A Cl atom (in ClMoO2; bonded to Mo; accepting an H bond from O) of the adsorbed product of the step O-H* + MoO2Cl2 → O-MoO2Cl* + HCl on a-HfO2 with OH coverage of 6.7 nm⁻² (adsorption density 0.84 nm⁻²) was studied in r2SCAN ΔSCF on r2SCAN+rVV10 geometries (remark: its lab check passed, but had no case like this; one small patch, and a learned potential made the glass; the product may have lower forms), where its Cl 2p3/2 BE (vs. E_vac of the adsorbate-free surface, one-point calibration to experiment) equals 203.20 eV.
Within scalar-relativistic LDA, an isolated pair of neutral Ne and Bi atoms (lowest electronic state found, relative to the separate atoms) (remark: not checked against measurements; lacks spin-orbit coupling, which matters here) is found to have an interaction energy at a separation of 1.5 Å of 12.24 eV, an interaction energy at a separation of 1.6 Å of 8.206 eV, an interaction energy at a separation of 1.8 Å of 3.944 eV, an interaction energy at a separation of 2 Å of 2.183 eV, an interaction energy at a separation of 2.2 Å of 1.167 eV and an interaction energy at a separation of 2.4 Å of 0.565 eV.